Computed values

crystal  symmetry  case  functional  result
epsilon1-Cu3Ge  -  +2.4% strain applied along the [010] axis  r2SCAN  longest center-to-vertex distance in the Ge coordination polyhedron 2.683 Å; mean strain normal to the load axis -0.820 %
Sc4Mn2Fe2Si3Ge  Pm  +3% biaxial strain in the (010) plane  r2SCAN  longest center-to-vertex distance in the Ge coordination polyhedron 2.814 Å; (010) out-of-plane strain -3.434 %
Y6Cu6InGe2  C2/m  at p = 10 GPa  r2SCAN  longest center-to-vertex distance in the Ge coordination polyhedron 2.594 Å; (V − V_0)/V_0 -9.683 %
SnGe11  C222  -  r2SCAN  longest center-to-vertex distance in the Ge coordination polyhedron 2.599 Å
FeCo3Ge  Cmcm  at p = 2 GPa  r2SCAN  longest center-to-vertex distance in the Ge coordination polyhedron 2.459 Å; (V − V_0)/V_0 -1.016 %
CoNi7Si2Ge2  Pm  +1% (010) biaxial strain  r2SCAN  longest center-to-vertex distance in the Ge coordination polyhedron 2.829 Å; (010) out-of-plane strain -1.027 %
Hf3GeO  Cmcm  +2.4% strain applied along the [100] axis  r2SCAN  longest center-to-vertex distance in the Ge coordination polyhedron 2.805 Å; mean strain normal to the load axis -0.776 %
VTiTaGe3  Imm2  at p = 10 GPa  r2SCAN  longest center-to-vertex distance in the Ge coordination polyhedron 2.578 Å; (V − V_0)/V_0 -6.198 %
Ba3Ge4  Immm  at p = 1.5 GPa  r2SCAN  longest center-to-vertex distance in the Ge coordination polyhedron 2.557 Å; (V − V_0)/V_0 -3.598 %
GeSe3  P21/m  -1.6% (001) biaxial strain  r2SCAN+rVV10  longest center-to-vertex distance in the Ge coordination polyhedron 2.996 Å
Ti2NbSiGe5  C2  at p = 2 GPa  r2SCAN  longest center-to-vertex distance in the Ge coordination polyhedron 2.887 Å; (V − V_0)/V_0 -1.384 %
wurtzite-stannite Cu2HgGeS4  Pmn21  +1.5% biaxial strain in the (010) plane  HSE06  longest center-to-vertex distance in the Ge coordination polyhedron 2.249 Å; (010) out-of-plane strain -1.288 %